Simulation summary

AgAu7O24Se8 in P-1 by optB86b-vdW => energy of formation -0.49 eV per atom
Cu3O4 in P-1 by r2SCAN => energy of formation -0.60 eV per atom
Ga2KNaO4 in C2221 by HSE06 => energy of formation -1.89 eV per atom
HfGeSi in Cmcm by r2SCAN => energy of formation -0.52 eV per atom
CsNb6P3S6 in P-62m by r2SCAN+rVV10 => energy of formation -1.30 eV per atom
orthorhombic barium chloride in Pnma by r2SCAN+rVV10 => energy of formation -3.03 eV per atom [expt.: formation enthalpy -858.6 kJ/mol (α, 298.15 K, solution calorimetry)]
scandium chromate in Pbcn by r2SCAN+rVV10 => energy of formation -2.43 eV per atom
monoclinic copper germanium sulfide in Cc by HSEsol => energy of formation -0.46 eV per atom [expt.: formation enthalpy -213.7 kJ/mol (298 K, EMF)]
CNdY in R-3m by rev-vdW-DF2 => energy of formation -0.25 eV per atom
Ba14GdNaNi16O32 in Pm by r2SCAN+U => energy of formation -1.98 eV per atom
Be11Ga2Pd13 in P4/mmm by r2SCAN => energy of formation -0.57 eV per atom
HgMg24O32Zn7 in P4/mmm by HSEsol => energy of formation -2.48 eV per atom
Li2Ca13Ge18N32 in C2 by r2SCAN => energy of formation -0.63 eV per atom
B3Hf2NbRh2 in Cmcm by PBEsol => energy of formation -0.83 eV per atom
AsBrMg12Te10 in P-42m by r2SCAN+rVV10 => energy of formation -1.01 eV per atom
BiCs5O3Ta in Cmc21, no spin by r2SCAN+rVV10 => energy of formation -1.61 eV per atom
AlBeCuHgTe4 in I-4 by r2SCAN+rVV10 => energy of formation -0.33 eV per atom
Au3YZn2 in P63/mmc by r2SCAN => energy of formation -0.57 eV per atom
hcp Re in P63/mmc, no spin by r2SCAN => energy of formation 0.00 eV per atom
CuRe35 in P-6m2, no spin by r2SCAN => energy of formation 0.02 eV per atom
B2Ni4P in Pnma by r2SCAN => energy of formation -0.31 eV per atom
BrCdCl2Rb in P4/mbm by r2SCAN+rVV10 => energy of formation -1.68 eV per atom
Al5As9B3FeO36 in C2 by r2SCAN+U => energy of formation -2.05 eV per atom
Ba18Bi11O48P in P1 by r2SCAN => energy of formation -2.03 eV per atom